Simulation summary

| Compound | Symmetry | Case | Theory | Remark | Result | expt. |
|---|---|---|---|---|---|---|
| CdBe4S2Se3 | Imm2 | +1.5% uniaxial strain along [010] | SCAN+rVV10 | - | volume per atom 17.9 Å³/atom | - |
| LuPd2Si2 | I4/mmm, No. 139 | - | r2SCAN | - | intrinsic resistivity at 300 K 15.5 micro-ohm cm | - |
| NaAgF6 | R-3m, No. 166 | at a pressure of 1.5 GPa | HSE06 | - | computed VBM–CBM gap 3.02 eV | - |
| La3NbO7 | Cmcm | - | r2SCAN+D3(BJ)-ATM | - | heat of formation -3.61 eV atom⁻¹ | - |
| In2NP | P3m1, No. 156 | at a pressure of 0.5 GPa | PBEsol | - | volume per atom 20.0 Å³/atom | - |
| Cu2GeSSe2 | Cmc21, No. 36 | +2.4% (010) biaxial strain | PBEsol | - | minimum optical phonon frequency ω_min at the Γ point (imaginary modes negative) 54.42 cm⁻¹ | - |
| W2MoC2Si | Amm2, No. 38 | - | r2SCAN | - | electronic DOS in a window of about ±0.2 eV centered on the Fermi energy 0.393 states/eV per atom; isotropically averaged Drude plasma energy 3.516 eV; orientation-averaged ρλ product 16.97 10⁻¹⁶ Ω m² | - |
| SrPt3P | I4mm, No. 107 | in the unit cell of CaPt3P | r2SCAN | - | computed VBM–CBM gap 0.00 eV | unstrained SrPt3P (P4/nmm): band gap = 0 eV (a metal, no gap) |
| Nb2CrMn | Fm-3m | on the lattice of Nb2CrRu | LDA | - | electronic DOS in a window of about ±0.2 eV centered on the Fermi energy 0.801 states/eV per atom; highest spin magnetic moment among all atomic sites 0.000 μ_B | - |
| Ga3NP2 | Imm2, No. 44 | -0.8% (001) biaxial strain | B1WC | - | computed VBM–CBM gap 1.16 eV | - |
| MgScTiCSn | Pmmm, No. 47 | uniaxial strain ε = +0.75% along [010] | r2SCAN | - | volume per atom 16.9 Å³/atom | - |
| Mn3GaN (manganese gallium nitride) | P-4m2, No. 115 | in the unit cell of Mn3AgN | MACE-MPA-0 (machine-learned potential) | doubtful | maximum zone-centre phonon frequency ω_max of the modelled cell 505.1 cm⁻¹ | - |
| Hf2GeS4Se2 | Cm | -1% uniaxial strain along [010] | rVV10 | - | volume per atom 23.7 Å³/atom | - |
| SrGaBS4 | P4/nbm, No. 125 | - | PBEsol | - | elastic stiffness constant C33 129.6 GPa; elastic stiffness constant C44 17.09 GPa; Hill-averaged Poisson ratio 0.277; isotropic aggregate V_P 4.683 km/s; transverse sound velocity v_t of the polycrystalline aggregate 2.601 km/s; Debye temperature from elastic wave velocities 307.8 K | - |
| La2AgSi3 | P-6m2, No. 187 | - | r2SCAN | - | electronic DOS in a window of about ±0.2 eV centered on the Fermi energy 0.530 states/eV per atom; isotropically averaged Drude plasma energy 3.806 eV; in-plane Drude plasma frequency 4.496 eV; c-axis Drude plasma frequency 1.742 eV; orientation-averaged ρλ product 18.05 10⁻¹⁶ Ω m²; in-plane ρ_0 × λ (⊥ c) 13.45 10⁻¹⁶ Ω m² | - |
| Cu2AlGaCl8 | C2, No. 5 | - | SOGGA | - | electron effective mass 0.54 m0 | - |